Formula; Space group; Case; Functional; Remark; Mean atomic volume [Å³/atom]
TiIrCu4; No. 216; -; HISS; -; 12.5
Ga4AlN2As3; No. 160; at 15 GPa; DFT (PBEsol); -; 15.5
Cs2FeBrF6; No. 139; spins alternating (101) planes; DFT (r2SCAN); doubtful: the cells may differ in a second way, such as a distortion that only some of them made, so their differences needn't come from the stated change; 19.6
B2PN; No. 35; Pmm2 order with 67% unlike pairs; GFN1-xTB (tight binding); -; 12.7